r2SCAN+D3(BJ) gives C14H14N4O6 in P-1 a mean electron effective mass of 4.33 m_e.